With transition-state theory on optB88-vdW//r2SCAN+rVV10, we obtain for (2,4-dimethylpentadienyl)(ethylcyclopentadienyl)ruthenium adsorbed on a full inhibitor layer of acetic acid (bound by AcOH + OH* → C2H3O2* + H2O; 3.4 per nm²), less one molecule per cell, on amorphous SiO2 with 4.1 OH per 100 Å² of surface (1.45 nm² cell) (remark: not checked against measurements; one patch of a glass that a learned potential made; the slab has a lower form; with estimated vibrations) an Arrhenius desorption activation energy of the intact molecule at 250 °C of 0.95 eV, a log10 of the rate coefficient for molecular desorption in s⁻¹ at 150 °C of 7.6, a log10 of the rate coefficient for molecular desorption in s⁻¹ at 250 °C of 9.8 and a log10 of the rate coefficient for molecular desorption in s⁻¹ at 350 °C of 11.2.

Calculations on bis(ethylcyclopentadienyl)ruthenium adsorbed on a full inhibitor layer of trimethoxy(propyl)silane (bound by Si(nPr)(OMe)3 → SiC6H15O3* + ½ H2; 1.9 per nm²), less one molecule per cell, on Ru (0001), bare (1.57 nm² cell) with transition-state theory on rev-vdW-DF2//r2SCAN+rVV10 (remark: not checked against measurements; with estimated vibrations) yield an Arrhenius desorption activation energy of the intact molecule at 250 °C of 1.13 eV, a log10 of the rate coefficient for molecular desorption in s⁻¹ at 150 °C of 5.0, a log10 of the rate coefficient for molecular desorption in s⁻¹ at 250 °C of 7.6 and a log10 of the rate coefficient for molecular desorption in s⁻¹ at 350 °C of 9.3.

With transition-state theory on HSE06-D3(BJ)//r2SCAN+rVV10, we obtain for tetrakis(dimethylamido)hafnium adsorbed on amorphous Si3N4 surface with 4.3 NH2 nm⁻² and 4.3 NH nm⁻² (1.16 nm² cell) (remark: not checked against measurements; one patch of a glass that a learned potential made; the adsorbed molecule has a nearly broken bond; the slab has a lower form) an Arrhenius desorption activation energy of the intact molecule at 250 °C of 1.19 eV, a log10 of the rate coefficient for molecular desorption in s⁻¹ at 150 °C of 9.3 and a log10 of the rate coefficient for molecular desorption in s⁻¹ at 250 °C of 12.1.

With transition-state theory on rev-vdW-DF2//r2SCAN+rVV10, we obtain for MoCl5 adsorbed on a full inhibitor layer of CF3C2H4SH (bound by CF3C2H4SH + OH* → C3H4SF3* + H2O; 2.7 per nm²), less one molecule per cell, on amorphous Al2O3 with 7.2 OH per nm² (1.11 nm² cell) (remark: not checked against measurements; one patch of a glass that a learned potential made; the slab has a lower form; with estimated vibrations) an Arrhenius desorption activation energy of the intact molecule at 400 °C of 1.66 eV, a log10 of the rate coefficient for molecular desorption in s⁻¹ at 250 °C of 3.4, a log10 of the rate coefficient for molecular desorption in s⁻¹ at 400 °C of 7.0 and a log10 of the rate coefficient for molecular desorption in s⁻¹ at 550 °C of 9.2.

Calculations on trichloro(cyclopentadienyl)hafnium adsorbed on a full inhibitor layer of acetylacetone (enol) (bound by Hacac → C5H7O2* + ½ H2; 2.7 per nm²), less one molecule per cell, on bare W(110) (1.48 nm² cell) with transition-state theory on r2SCAN+rVV10 (remark: not checked against measurements; with estimated vibrations) yield an Arrhenius desorption activation energy of the intact molecule at 250 °C of 2.46 eV, a log10 of the frequency factor for molecular desorption in s⁻¹ at 250 °C of 18.7, a log10 of the rate coefficient for molecular desorption in s⁻¹ at 150 °C of -10.7, a log10 of the rate coefficient for molecular desorption in s⁻¹ at 250 °C of -5.1 and a log10 of the rate coefficient for molecular desorption in s⁻¹ at 350 °C of -1.3.